amorphous In-Ga-Zn oxide (In:Ga:Zn = 1:4:1), Ga atom (neighbours O at 1.82, 1.86, 1.89 and 1.94 Å; nearest metal In at 3.01 Å; 1.73 Å from the defect) at an O vacancy (charge +2; the missing O was bonded to 3 Ga; nearest metals Ga at 1.7 Å, Ga at 2.3 Å, Ga at 2.3 Å, Ga at 3.4 Å and Ga at 3.6 Å)
functional: r2SCAN
remark: not checked against measurements; a learned potential made the glass; without the cell's charged background, about 0.2 eV higher per unit of positive charge; with the core hole its sign may differ
initial-state Ga 1s binding energy relative to the average for gallium in the defect-free film: 0.41 eV
initial-state ΔBE(Ga 1s) vs. the same atom without the defect: 0.54 eV

amorphous Ga-Zn-O with Ga:Zn = 5:1, Ga atom (bonded to 4 O; 3.55 Å from the defect) at an O vacancy holding two H (charge +2; as one H on metal and a hydroxyl; the missing O was bonded to 3 Ga; nearest metals Ga at 1.6 Å, Ga at 2.6 Å, Ga at 3.0 Å, Ga at 3.3 Å and Ga at 3.3 Å)
functional: r2SCAN
remark: not checked against measurements; a learned potential made the glass; without the cell's charged background, about 0.2 eV higher per unit of positive charge; with the core hole its sign may differ
initial-state Ga 1s binding energy relative to the average for gallium in the defect-free film: 0.27 eV
initial-state ΔBE(Ga 1s) vs. the same atom without the defect: 0.17 eV

amorphous In-Ga-O with In:Ga = 1:5, Ga atom (neighbours O at 1.85, 1.86 and 1.97 Å; H at 1.52 Å; nearest metal Ga at 2.99 Å; 1.52 Å from the defect) at interstitial H (charge -1; as H on metal; nearest metals Ga at 1.5 Å, Ga at 2.6 Å, Ga at 2.7 Å, In at 2.8 Å and Ga at 3.1 Å)
functional: r2SCAN
remark: not checked against measurements; a learned potential made the glass; usually not the lowest form at this charge; includes a lasting rearrangement of the glass; without the cell's charged background, about 0.2 eV higher per unit of positive charge; with the core hole its sign may differ
initial-state Ga 1s binding energy relative to the average for gallium in the defect-free film: -0.20 eV
initial-state ΔBE(Ga 1s) vs. the same atom without the defect: -0.34 eV

amorphous In-Ga-O with In:Ga = 1:2, Ga atom (bonded to 6 O; to 4 O without the defect; 2.92 Å from the defect) at interstitial H (charge +1; as a hydroxyl; nearest metals Ga at 2.3 Å, Ga at 2.7 Å, In at 2.7 Å, Ga at 2.8 Å and Ga at 2.9 Å)
functional: r2SCAN
remark: not checked against measurements; a learned potential made the glass; includes a lasting rearrangement of the glass; without the cell's charged background, about 0.2 eV higher per unit of positive charge; with the core hole its sign may differ
initial-state Ga 1s binding energy relative to the average for gallium in the defect-free film: 0.28 eV
initial-state ΔBE(Ga 1s) vs. the same atom without the defect: 0.00 eV